[DFT (r2SCAN)] C2PrRh (Amm2, orthorhombic): density of states at the Fermi level = 0.18 per eV per atom
[r²SCAN+rVV10] BiSe2 (C2/m): hole effective mass along the b axis = 0.28 m₀, m_h* at 10° from [10−1] = 1.0 m₀, m* of holes at 28° from the normal to (001) = 2.2 m₀
[DFT (r2SCAN)] V4ZnGeN2 (P-6m2): cell volume per atom = 11.8 Å³/atom
[DFT (r2SCAN)] La2Pd4Sn3Ge (P-4m2): PDOS(E_F) of germanium 4p orbitals per eV per atom of Ge = 0.33
[hybrid DFT (HSE06)] S2SeTl2Zr (P2_1/m, monoclinic): calculated smallest valence-to-conduction band separation at the same k-point = 1.19 eV, calculated SOC-corrected band gap = 1.16 eV, calculated direct gap E_g,dir with spin-orbit coupling included = 1.16 eV
[hybrid DFT (HSE06)] C11H8BrN3O3 (P2_1, monoclinic): calculated electronic band gap = 3.19 eV
[DFT (r2SCAN)] ScMo6S8 (R-3): average interband contribution to Im(ε) in the 800–2500 nm range = 6.0
[r²SCAN+U] CaF8Mn2Pb (Cmmm, orthorhombic): modulus of the Mn atomic spin moment with SO coupling = 4.23 μ_B
[r²SCAN+rVV10] C34H26F2N10O4Pd (P-1, triclinic): per-atom electron population of the occupied Pd(4d) states = 8.7, occupied Pd 4d band center relative to the valence band maximum = -2.22 eV, per-atom electron population of the occupied C(2p) states = 2.7, occupied C 2p band center relative to the valence band maximum = -5.54 eV, per-atom electron population of the occupied O(2p) states = 4.4, occupied O 2p band center relative to the valence band maximum = -4.11 eV
[r²SCAN+rVV10] InS2Y (R3m, rhombohedral): ab-plane effective electron mass = 0.56 m₀, m_e* along c = 0.64 m₀
[r²SCAN+rVV10] AuBi2Se (R-3m, rhombohedral): ε_1 at 633 nm = -15, ε_2 at 633 nm = 31
[r²SCAN+rVV10] PbS (P6_3/mmc, hexagonal): modulus of elasticity in shear = 27.7 GPa, Young's modulus (Y) = 71.8 GPa, Poisson's coefficient ν = 0.30, mass per unit volume = 7.49 g cm⁻³, bulk modulus B = 57.7 GPa, universal anisotropic index = 0.70 [expt.: PbS (Fm-3m): Young's modulus 70.2 GPa (300 K, ultrasonic pulse-echo), Poisson's ratio 0.28 (300 K, ultrasonic pulse-echo); PbS (cubic, Fm-3m): bulk modulus 62 GPa (polycrystal, 293 K); PbS (galena, Fm-3m): shear modulus 32.6 GPa; PbS (rock salt, Fm-3m): density 7.6 g/cm³ (300 K)]